{"compound": "tetragonal AlKPo2", "space_group": "I4/mcm, tetragonal", "method": "r²SCAN+rVV10 shifted to the HSE06 gap", "refractive index perpendicular to the c axis at 589 nm": 2.93, "refractive index nc at 589 nm": 3.29}
{"compound": "monoclinic LaRb3Sc2Se6", "space_group": "C2/m, monoclinic", "method": "r²SCAN+rVV10 shifted to the HSE06 gap", "n(589 nm, E ⊥ ab)": 2.38, "index of refraction along b at a wavelength of 589 nm": 2.58, "index of refraction along a at a wavelength of 589 nm": 2.58}